Calculated properties

clean AlN(101̄0), ordered monolayer of the phosphonic acid C11H23O3P (R-PO(OH)2 → RPO3H* + H*, R = undec-10-enyl, H* on a surface anion), 4.32 molecules/nm², 2 per cell | rev-vdW-DF2 (remark: this kind of calculation missed its lab check; protons moved, so the layer isn't quite the equation's product; the molecules pull a cation off the surface, and may etch it) | monolayer thickness (from the uncoated surface's top atom to the molecules', not counting H) 13.9 Å
bare WC(0001), ending in W, ordered monolayer of the phosphonic acid C4H11O3P (R-PO(OH)2 → RPO3H* + ½ H2, R = butyl), 3.9 molecules/nm², 2 per cell | rev-vdW-DF2 (remark: this kind of calculation missed its lab check) | monolayer thickness (from the uncoated surface's top atom to the molecules', not counting H) 7.0 Å
clean Au(111), ordered monolayer of the phosphonic acid C12H24F3O3P (R-PO(OH)2 → RPO3H* + ½ H2, R = 12,12,12-trifluorododecyl), 3.43 molecules/nm², 1 per cell | rev-vdW-DF2 (remark: this kind of calculation missed its lab check; without the herringbone reconstruction) | monolayer thickness (from the uncoated surface's top atom to the molecules', not counting H) 14.1 Å
bare tetragonal SrTiO3(001), SrO-ended, ordered monolayer of the amine C10H6F17N (R-NH2 → RNH2*, R = 1H,1H,2H,2H-perfluorodecyl), 3.3 molecules per nm², 1 per cell | rev-vdW-DF2 (remark: this kind of calculation missed its lab check) | monolayer thickness (from the uncoated surface's top atom to the molecules', not counting H) 13.1 Å